DFT results

compound; system; method; remark; result
aqueous B–O bond breaking by the OH⁻ ion in borosilicate glass modeled as the cluster [BF3-OSiH3]⁻; 3 further explicit waters, etchant at 1 mol/L, direct path with no adduct; ωB97M-V/SMD//B3LYP-D4; "this method missed its lab check; continuum solvation is poor at so high a charge"; "Gibbs free energy barrier at 25 °C (largest rise from the reactants or any preceding minimum) 190.5 kJ/mol; log10(k_Eyring/s⁻¹) per bond at 25 °C with 1 mol/L etchant -20.6; log_10 of the second-order transition-state theory rate constant per bond in M⁻¹ s⁻¹ (25 °C, dilute limit) -20.6"
splitting of the SiF-Si bond by NH2O⁻ at a (111)-type corner atom of a water-solvated ten-atom silicon cage with dangling bonds saturated by hydrogen; 3 further explicit waters, etchant at 1 mol/L, an alternative to the lowest path found, associative path; r2SCAN-D4/SMD//B3LYP-D4; "this method missed its lab check; rough, as a constrained structure stands in for a saddle"; Gibbs free energy barrier at 25 °C (largest rise from the reactants or any preceding minimum) 49.1 kJ/mol
aqueous cleavage of the Si-C bond of SiF3-CH2OH (a cluster model of a low-k film, as made or after a plasma) by water; 3 further explicit waters, in pure water, associative path; PBE0-D3(BJ)/SMD//B3LYP-D4; this method missed its lab check; "Gibbs free energy barrier at 25 °C (largest rise from the reactants or any preceding minimum) 125.9 kJ/mol; log10(k_Eyring/s⁻¹) per bond at 25 °C in pure water -9.3"
cleavage of the Si–O bond by HF in water for the Si(OH)3-OSi(OH)3 cluster model of SiO2; no further explicit waters, etchant at 1 mol/L, associative path; ωB97M-V/SMD//B3LYP-D4; this method missed its lab check; "Gibbs free energy barrier at 25 °C (largest rise from the reactants or any preceding minimum) 93.6 kJ/mol; log10(k_Eyring/s⁻¹) per bond at 25 °C with 1 mol/L etchant -3.6; log_10 of the second-order transition-state theory rate constant per bond in M⁻¹ s⁻¹ (25 °C, dilute limit) -3.6"
the aqueous cleavage of the Si-O bond of Si(CH2SiH3)(OH)2-OSiH3 (a cluster model of a low-k film or a silane's monolayer) by HF2⁻; 3 further explicit waters, etchant at 1 mol/L, associative path; PBE0-D3(BJ)/SMD//B3LYP-D4; this method missed its lab check; "Gibbs free energy barrier at 25 °C (largest rise from the reactants or any preceding minimum) 62.3 kJ/mol; log10(k_Eyring/s⁻¹) per bond at 25 °C with 1 mol/L etchant 1.9"
Si-N cleavage reaction in the SiN_x wet etch by aqueous H3PO4 (model cluster Si(NH2)2(OH)-NHSiH3); 2 further explicit waters, etchant at 1 mol/L, an alternative to the lowest path found, associative path; ωB97M-V/C-PCM//B3LYP-D4; "this method missed its lab check; rough, as a constrained structure stands in for a saddle; ωB97M-V's Si-N barriers are far below those from measured etch rates"; Gibbs free energy barrier at 25 °C (largest rise from the reactants or any preceding minimum) 68.9 kJ/mol
Si–O scission of SiF-O by HF in water, at a corner of a Si6O9 prism on the edge connecting its two triangles, the other corners carrying H, as a cluster model for SiO2; 3 further explicit waters, etchant at 1 mol/L, associative path; ωB97M-V/SMD//B3LYP-D4; this method missed its lab check; "Gibbs free energy barrier at 25 °C (largest rise from the reactants or any preceding minimum) 50.1 kJ/mol; log10(k_Eyring/s⁻¹) per bond at 25 °C with 1 mol/L etchant 4.0; log_10 of the second-order transition-state theory rate constant per bond in M⁻¹ s⁻¹ (25 °C, dilute limit) 4.0"
bond-breaking attack by aqueous HF, with H3O⁺ present, on the Al–O bond of the Al-silicate model cluster Al(OH)2(H2O)–OSi(OH)3; 3 further explicit waters, etchant at 1 mol/L, its parts already together, a path on which the metal first binds the new group; r2SCAN-D4/SMD//B3LYP-D4; "this method missed its lab check; the metal has fewer neighbors than in many solids, so may react far more easily than its film; the metal may hold too few waters; ωB97M-V's barriers on metals are below measured ones; forms with a further bridge, which can be much lower, were left out"; "Gibbs free energy barrier at 25 °C (largest rise from the reactants or any preceding minimum) 61.3 kJ/mol; log10(k_Eyring/s⁻¹) per bond at 25 °C with 1 mol/L pre-associated etchant 2.0"
the aqueous cleavage of the Si-N bond of Si(NH2)3-N(SiH3)2 (a cluster model of silicon nitride) by HCl; 3 further explicit waters, etchant at 1 mol/L, its parts already together, direct path with no adduct; LC-ωPBE-D3(BJ)/SMD//B3LYP-D4; "this method missed its lab check; another of the molecules may react from a side branch more easily; ωB97M-V's Si-N barriers are far below those from measured etch rates"; "Gibbs free energy barrier at 25 °C (largest rise from the reactants or any preceding minimum) 84.7 kJ/mol; log10(k_Eyring/s⁻¹) per bond at 25 °C with 1 mol/L pre-associated etchant -2.0"
rupture of the B–O bond of B(OH)F-OSi(OH)3 (a molecular model of borosilicate glass) by the H2PO4⁻ anion in water; 3 further explicit waters, etchant at 1 mol/L, an alternative to the lowest path found, associative path; ωB97M-V/C-PCM//B3LYP-D4; "this method missed its lab check; rough, as a constrained structure stands in for a saddle"; Gibbs free energy barrier at 25 °C (largest rise from the reactants or any preceding minimum) 49.5 kJ/mol
the aqueous cleavage of the Ge-Si bond of GeH2(SiH3)-SiH3 (a cluster model of SiGe) by HF2⁻; 6 further explicit waters, etchant at 1 mol/L, direct path with no adduct; ωB97M-V/SMD//B3LYP-D4; "this method missed its lab check; ωB97M-V's barriers for Ge and SiGe are far above those from measured etch rates"; "Gibbs free energy barrier at 25 °C (largest rise from the reactants or any preceding minimum) 161.5 kJ/mol; log10(k_Eyring/s⁻¹) per bond at 25 °C with 1 mol/L etchant -15.5; log_10 of the second-order transition-state theory rate constant per bond in M⁻¹ s⁻¹ (25 °C, dilute limit) -15.5"
the aqueous cleavage of the Ti-O bond of TiF3-OTi(OH)3 (a cluster model of TiO2) by HF with H3O⁺; 3 further explicit waters, etchant at 1 mol/L, its parts already together, a path on which the metal first binds the new group; ωB97M-V/C-PCM//B3LYP-D4; "this method missed its lab check; the metal has fewer neighbors than in many solids, so may react far more easily than its film; the metal may hold too few waters; ωB97M-V's barriers on metals are below measured ones; forms with a further bridge, which can be much lower, were left out"; "Gibbs free energy barrier at 25 °C (largest rise from the reactants or any preceding minimum) 57.8 kJ/mol; log10(k_Eyring/s⁻¹) per bond at 25 °C with 1 mol/L pre-associated etchant 2.7"
aqueous cleavage of the Si-O bond of Si(OH)3-OSO2OH (a cluster model of SiO2 in sulfuric acid) by HO2⁻ (keeping its O-O bond); 3 further explicit waters, etchant at 1 mol/L, an alternative to the lowest path found, associative path; LC-ωPBE-D3(BJ)/SMD//B3LYP-D4; this method missed its lab check; Gibbs free energy barrier at 25 °C (largest rise from the reactants or any preceding minimum) 46.3 kJ/mol
the aqueous oxidation of the Ge-Si bond of GeH(SiH3)(OH)-SiH3 (a cluster model of SiGe) by ClO⁻; 3 further explicit waters, etchant at 1 mol/L, multistep oxidation; ωB97M-V/SMD//B3LYP-D4; "this method missed its lab check; only the oxidant's O transfer was searched, and its Cl transfer may be much faster; ωB97M-V's barriers for Ge and SiGe are far above those from measured etch rates"; "Gibbs free energy barrier at 25 °C (largest rise from the reactants or any preceding minimum) 44.9 kJ/mol; log10(k_Eyring/s⁻¹) per bond at 25 °C with 1 mol/L etchant 4.9; log_10 of the second-order transition-state theory rate constant per bond in M⁻¹ s⁻¹ (25 °C, dilute limit) 4.9"
the aqueous cleavage of the Si-O bond of SiF-O at a corner of the prism Si6O9, on the edge between its two triangles, whose other corners bear H (a cluster model of SiO2) by OH⁻; 3 further explicit waters, etchant at 1 mol/L, associative path; ωB97M-V/SMD//B3LYP-D4; this method missed its lab check; "Gibbs free energy barrier at 25 °C (largest rise from the reactants or any preceding minimum) 46.8 kJ/mol; log10(k_Eyring/s⁻¹) per bond at 25 °C with 1 mol/L etchant 4.6; log_10 of the second-order transition-state theory rate constant per bond in M⁻¹ s⁻¹ (25 °C, dilute limit) 4.6"
the aqueous cleavage of the Si-N bond of Si(NH2)3-N(SiH3)2 (a cluster model of silicon nitride) by water (helped by acetic acid); 3 further explicit waters, etchant at 1 mol/L, an alternative to the lowest path found, associative path; PBE0-D3(BJ)/SMD//B3LYP-D4; "this method missed its lab check; ωB97M-V's Si-N barriers are far below those from measured etch rates"; Gibbs free energy barrier at 25 °C (largest rise from the reactants or any preceding minimum) 60.9 kJ/mol